Calculated properties

## MoTaTi in Cmcm
r²SCAN results
lightness in the CIE L*a*b* color space: 79
a* value: 4
CIELAB b*: 4
C* (CIELAB color): 6

## Pt3Co in Pmmm
r²SCAN results
lightness in the CIE L*a*b* color space: 87
a* value: -1
CIELAB b*: 3
C* (CIELAB color): 3

## Ga4RuNi2Ca in R-3m
r²SCAN results
lightness in the CIE L*a*b* color space: 78
a* value: 2
CIELAB b*: 8
C* (CIELAB color): 8

## In4Au4Sr3 in Immm
r²SCAN results
lightness in the CIE L*a*b* color space: 78
a* value: 4
CIELAB b*: -1
C* (CIELAB color): 4

## Mg3Au5 in Cmmm
r²SCAN results
lightness in the CIE L*a*b* color space: 92
a* value: -2
CIELAB b*: 4
C* (CIELAB color): 5

## Zr2Sc3 in C2/c
r²SCAN results
lightness in the CIE L*a*b* color space: 80
a* value: 0.00
CIELAB b*: -1
C* (CIELAB color): 1

## Rh2ErB2C in I4/mmm
r²SCAN results
lightness in the CIE L*a*b* color space: 76
a* value: 0.00
CIELAB b*: -1
C* (CIELAB color): 1

## Ag2PtLa in Cmcm
r²SCAN results
lightness in the CIE L*a*b* color space: 77
a* value: 2
CIELAB b*: 6
C* (CIELAB color): 6

## Rh2CaGeSi in I4mm
r²SCAN results
lightness in the CIE L*a*b* color space: 75
a* value: 0.00
CIELAB b*: 8
C* (CIELAB color): 8

## BaLaAu10 in Pmmm
r²SCAN results
lightness in the CIE L*a*b* color space: 77
a* value: 9
CIELAB b*: 11
C* (CIELAB color): 15

## GaAgMgLa in F-43m
r²SCAN results
lightness in the CIE L*a*b* color space: 82
a* value: 2
CIELAB b*: 5
C* (CIELAB color): 5

## CuPt4Y2Sb3 in P-4m2
r²SCAN results
lightness in the CIE L*a*b* color space: 72
a* value: -1
CIELAB b*: 2
C* (CIELAB color): 2

## Al13Pd2 in P-1
r²SCAN results
lightness in the CIE L*a*b* color space: 91
a* value: 1
CIELAB b*: 0.00
C* (CIELAB color): 1

## Al2CuPtY in I4mm
r²SCAN results
lightness in the CIE L*a*b* color space: 82
a* value: 2
CIELAB b*: 11
C* (CIELAB color): 11

## SnZr3CN in P-3m1
r²SCAN results
lightness in the CIE L*a*b* color space: 80
a* value: -1
CIELAB b*: 5
C* (CIELAB color): 5

## BaPt2 in Fd-3m
r²SCAN results
lightness in the CIE L*a*b* color space: 82
a* value: -10
CIELAB b*: 16
C* (CIELAB color): 19

## Rh4Y3 in R-3
r²SCAN results
lightness in the CIE L*a*b* color space: 76
a* value: 1
CIELAB b*: 6
C* (CIELAB color): 6

## AlRh2La2 in C2/c
r²SCAN results
lightness in the CIE L*a*b* color space: 77
a* value: 2
CIELAB b*: -1
C* (CIELAB color): 2

## Ba2LaRh in R3m
r²SCAN results
lightness in the CIE L*a*b* color space: 72
a* value: 3
CIELAB b*: 0.00
C* (CIELAB color): 3

## Zr4Se5S in C2/m
r²SCAN results
lightness in the CIE L*a*b* color space: 74
a* value: 1
CIELAB b*: 8
C* (CIELAB color): 8

## La2IrAu in P21/m
r²SCAN results
lightness in the CIE L*a*b* color space: 74
a* value: 0.00
CIELAB b*: -3
C* (CIELAB color): 3

## ScEuAs in I4/mmm
r²SCAN results
lightness in the CIE L*a*b* color space: 63
a* value: 4
CIELAB b*: -9
C* (CIELAB color): 10

## BiLa7Sb2N2 in I4/mmm
r2SCAN+rVV10 results
lightness in the CIE L*a*b* color space: 60
a* value: -2
CIELAB b*: -12
C* (CIELAB color): 12

## Y8SiTe3S3 in R-3m
r2SCAN+rVV10 results
lightness in the CIE L*a*b* color space: 67
a* value: 2
CIELAB b*: 10
C* (CIELAB color): 10